Computed values

[r2SCAN+SOC] Y2SbTe (P4/mmm), (110) surface, 9.2 Å film (remark: doubtful): density of electronic states g(E) within roughly 0.2 eV on either side of the Fermi level = 0.367 states/eV per atom